| Crystal | Case | Theory | Remark | Zn 1s binding energy shift without final-state effects, relative to the Zn average in the defect-free film [eV] | Initial-state contribution to the Zn 1s binding energy shift, referenced to the same atom with no defect present [eV] |
|---|---|---|---|---|---|
| InGaZnO4 in a low-density amorphous state at 5.53 g/cm³ | Zn atom (with a share of the trapped electrons; neighbours O at 1.96 and 2.01 Å; nearest metal Ga at 2.51 Å; 1.53 Å from the defect) at an O vacancy (charge 0; the missing O was bonded to 1 In, 2 Ga and 1 Zn; nearest metals Zn at 1.5 Å, Ga at 1.7 Å, Ga at 2.3 Å, In at 2.4 Å and Ga at 3.7 Å) | r²SCAN | not checked against measurements; a learned potential made the glass; with the core hole its sign may differ | 0.88 | 0.73 |